DFT-PBEsol gives Ni₂CuIn (space group Pmmm) a density of states within about 0.2 eV of the Fermi level of 0.455 states/eV per atom, a mean Fermi velocity of 4.840 10⁵ m/s, a shear modulus (Hill average) of 53.47 GPa, a Young's modulus (Hill average) of 144.6 GPa, a Drude plasma energy (mean over directions) of 5.210 eV and a resistivity times mean free path, ρλ (mean over directions) of 10.61 10⁻¹⁶ Ω m². PBEsol+SOC gives B20 PtAl (space group P213) (+1.6% biaxial strain in the (111) plane) a density of states within about 0.2 eV of the Fermi level of 0.215 states/eV per atom.